Simulation summary

[PET-OMat-S (machine-learned potential)] Mn2SbCd in P-6m2: cell volume per atom = 21.0 A^3/atom
[DFT (PBEsol)] Ta3WHfC5 in Imm2: enthalpy of formation = -0.59 eV atom⁻¹
[DFT (PBEsol)] InGaAs2 in Cm, +2.4% uniaxial strain along [010], other dimensions held: strain energy per atom = 4.237 meV/atom, axial stress under uniaxial loading (tensile positive) = 2.429 GPa
[PBE+D3(BJ)] SiGe3N4O2 in P1: electron effective mass = 0.39 m_e
[DFT (LDA)] In2SeS in P-3m1: calculated smallest direct gap = 0.331 eV
[DFT (r2SCAN)] Hf4ZrN5 in I4/mmm, (001)-plane biaxial strain: -1%: length of lattice vector a = 3.166 angstrom, cell length c = 22.79 angstrom, ρ_calc = 12.73 g/cc, mean NN distance = 2.239 angstrom, shortest Hf–neighbor distance in the first coordination shell = 2.239 angstrom, maximum first-shell Hf–neighbour separation r_max = 2.284 angstrom
[rSCAN] Bi2FeAlS6 in R3 (remark: doubtful: it includes the strain energy of another functional's geometry): enthalpy of formation = -0.55 eV atom⁻¹
[rSCAN] Hg2BeSeTe2 in I-4m2 (remark: doubtful: it includes the strain energy of another functional's geometry): enthalpy of formation = -0.29 eV atom⁻¹
[DFT (r2SCAN)] FeV4TaO12 in Cmmm (remark: not the ground state; doubtful: it includes the strain energy of another functional's geometry): enthalpy of formation = -2.56 eV atom⁻¹
[DFT (PBEsol)] strontium boride in Pm-3m (remark: without LO-TO splitting): highest Γ-point phonon frequency = 1223 cm⁻¹
[rigid-ion Morse (force field)] BST 50/50 in Fm-3m: bulk modulus = 165 GPa
[DFT (LDA)] aluminium: density of states within about 0.2 eV of the Fermi energy = 0.379 states/eV per atom, mean Fermi velocity ⟨vF⟩ = 14.96 10⁵ m/s, isotropic shear modulus μ (Hill approximation) = 35.19 GPa, E_Hill = 92.74 GPa, elastic constant C11 = 125.3 GPa, elastic constant C12 = 64.55 GPa; vs experiment: shear modulus = 25 GPa, Young's modulus = 70 GPa (fcc), C11 = 108 GPa (fcc), C12 = 62.2 GPa (single crystal, 293 K, isothermal)
[MACE-MPA-0 (machine-learned potential)] NbWTiVO8 in Cm: lowest zone-centre optic mode frequency (negative when imaginary) = 84.01 cm⁻¹
[DFT (PBEsol)] MgZn4Se2Te3 in I-4m2: enthalpy of formation = -0.59 eV atom⁻¹
[MACE-MPA-0 (machine-learned potential)] hafnium zirconate in Pmmn, (001)-plane biaxial strain: +0.8%: strain energy per atom = 2.440 meV/atom, average in-plane normal stress (+ tensile, − compressive) = 4.194 GPa
[DFT (r2SCAN)] Ag3Zn3InSn in Pm (remark: doubtful: it includes the strain energy of another functional's geometry): enthalpy of formation = 0.08 eV atom⁻¹